Calculated properties

N₁₂P₆SZn₄ (space group I-43m), point defect V_N⁰, nitrogen chemical potential at its upper limit
functional: r2SCAN
unrelaxed formation energy: 4.27 eV
change of net moment: 1 μB

GaIr₂Sc(001) surface (space group P4/mmm), terminated by a half-occupied layer of ScGa, with 2 Ir beneath
functional: r2SCAN
outer atoms move out from slab middle (Sc): -0.13 Å
outer atoms move out from slab middle (Ga): -0.52 Å

Ni₉RhTi₂ (space group P4/mmm)
functional: r2SCAN
energy of formation: -0.3 eV per atom

LaCuHf2N4 (space group Cmcm), Cu on Hf's site
functional: HSE06
transition level above valence band (-2/-3): 0.74 eV
transition level below conduction band (-2/-3): 0.26 eV

Ruddlesden–Popper FFeO₃Sr₂, point defect V_Sr⁰, Wyckoff 2c, x = 0.25, y = 0.25, z = 0.38, strontium-rich
functional: r2SCAN+U
change of net moment: 2 μB

AsSbSe₃(012) surface (space group P2₁/m), Se-terminated, with Se and Sb beneath, from the bulk band edges
functional: HSE06
electron affinity: 4.8 eV

CaIn₂Pd (space group Cmcm), Al in dilute solid solution
functional: r2SCAN
remark: it replaces In; with a chemical potential of -0.55 eV for the replaced atom
heat of solution from its element: -0.43 eV

wolframite-type indium vanadate (space group P2/c), point defect Va_O, at (0.29, 0.4, 0.04), Wyckoff 4g, synthesis conditions most conducive to this defect
functional: r2SCAN with HSE06 band edges
remark: further charges may be stable
formation energy with Fermi level in mid gap: -0.18 eV

GaAs (gallium arsenide), B_Ga-Sn_Ga complex
functional: r2SCAN
lowest energy found relative to the nearest pair (charge +1, 5.67 Å apart): 0.03 eV

BaSe3 (space group P-421m), P on Se's site, site 2c at 0 0.5 0.17, in the growth that favours it most
functional: r2SCAN+rVV10 with HSE06 band edges
formation energy with Fermi level in mid gap: 1.35 eV

Ni₇PdSi₈(-111) surface (space group P-1), NiPdSi₂-terminated, with 2 Ni beneath
functional: r2SCAN
work function: 4.6 eV

orthorhombic zinc germanium nitride, point defect Hᵢ, at the defect's most favorable μ limit
functional: r2SCAN with HSE06 band edges
formation energy with Fermi level in mid gap: 1.23 eV